Simulation summary

DFT-r2SCAN gives Cu3Zn2Al in Cmmm an enthalpy of formation of -0.16 eV atom⁻¹.
r2SCAN+rVV10 gives Na3InSb2 in P21/c, no. 14 an enthalpy of formation of -0.51 eV atom⁻¹.
DFT-r2SCAN gives Ni3Pt4Ga in I4/mmm, no. 139 an enthalpy of formation of -0.29 eV atom⁻¹.
DFT-r2SCAN predicts that Rb3K(O2)3 in C2/c, no. 15 has an enthalpy of formation of -0.99 eV atom⁻¹.
DFT-r2SCAN predicts that Sr3In2(PO4)4 in P21/c, no. 14 has an enthalpy of formation of -2.73 eV atom⁻¹.
r2SCAN+rVV10 predicts that B4H10 in P21/c has an enthalpy of formation of -0.06 eV atom⁻¹.
DFT-r2SCAN gives Sc2Ir2O7 in Fd-3m, no. 227 an enthalpy of formation of -2.18 eV atom⁻¹.
r2SCAN+rVV10 gives C10H14BrN3O2 in Cc, no. 9 an enthalpy of formation of -0.28 eV atom⁻¹.
DFT-r2SCAN predicts that Li3LaPu2S6 in C2/m, no. 12 has an enthalpy of formation of -1.97 eV atom⁻¹.
r2SCAN+U gives Ti(SO3)2 in P21/c, no. 14 an enthalpy of formation of -1.91 eV atom⁻¹.
DFT-r2SCAN gives Ru4Al3Ge in Pmmm, no. 47 an enthalpy of formation of -0.63 eV atom⁻¹.
DFT-r2SCAN gives Ho2CdGe2 in P4/mbm, no. 127 an enthalpy of formation of -0.81 eV atom⁻¹.